## RbCeSn2Cl8 (space group C2/m, No. 12)
r²SCAN+U results
Ce-site μ_spin magnitude (incl. SOC): 0.98 μ_B
total spin magnetization with SOC: 0.99 μB per formula unit

## TlBa2Ca3Cu4O11 (space group Pmm2, No. 25)
r2SCAN results
Cu-site μ_spin magnitude (incl. SOC): 0.25 μ_B